quartz (SiO<sub>2</sub>) in P3<sub>2</sub>21, pair made of a substitutional carbon impurity at the oxygen site and a substitutional carbon impurity at the silicon site, charge -1, spin 1/2, about C1 symmetry, nucleus: O with 1 C at 1.41 Å and 1 Si at 1.62 Å, 2.45 Å from the atom with the most spin
functional: HSE
remark: this charge is never the stable one
principal ¹⁷O hyperfine value (smallest in size): -19.6 MHz
principal ¹⁷O hyperfine value (middle in size): -19.8 MHz
principal ¹⁷O hyperfine value (largest in size): -31.6 MHz
core-polarization part of the isotropic ¹⁷O hyperfine coupling: 2.56 MHz

alpha-Al<sub>2</sub>O<sub>3</sub>, substitutional carbon impurity at the oxygen site, charge +1, spin 1/2, about C1 symmetry, nucleus: O with 4 Al at 1.83 to 1.99 Å, 2.51 Å from the atom with the most spin
functional: HSE
remark: this charge is never the stable one
principal ¹⁷O hyperfine value (smallest in size): -12.0 MHz
principal ¹⁷O hyperfine value (middle in size): -12.1 MHz
principal ¹⁷O hyperfine value (largest in size): -42.2 MHz
core-polarization part of the isotropic ¹⁷O hyperfine coupling: 7.91 MHz

monoclinic HfO2 in P21/c, Sn on Hf's site next to interstitial H, charge 0, spin 1/2, about C1 symmetry, nucleus: O with 1 H at 0.97 Å, 2 Hf at 2.14 to 2.24 Å and 1 Sn at 2.29 Å, 2.29 Å from the atom with the most spin
functional: HSE
remark: this charge is never the stable one
principal ¹⁷O hyperfine value (smallest in size): -72.5 MHz
principal ¹⁷O hyperfine value (middle in size): -72.8 MHz
principal ¹⁷O hyperfine value (largest in size): -98.8 MHz
core-polarization part of the isotropic ¹⁷O hyperfine coupling: 5.89 MHz